Simulation summary

compound & symmetry & system & theory & remark & result \\
\hline
Cu3Au3Ga2 & Fmmm & - & HSE06 & doubtful: it relaxed to a cell whose proportions differ from the given one's by over 8% & energy of formation -0.12 eV/atom \\
RhPdZnAl & P4mm & -1.5% uniaxial strain along [110] & r2SCAN & - & mean transverse strain 0.562 % \\
BaMgSbH & P3m1 & - & r²SCAN+D3(BJ) & - & mean electronic relative permittivity 7.780; long-wavelength refractive index (mean over directions) 2.789; birefringence (extraordinary less ordinary index) -0.164 \\
Cd$_{4}$Zn$_{3}$S$_{6}$Se & R3m & external pressure of 4 GPa & Stillinger-Weber (force field) & - & volume 21.8 Å³/atom \\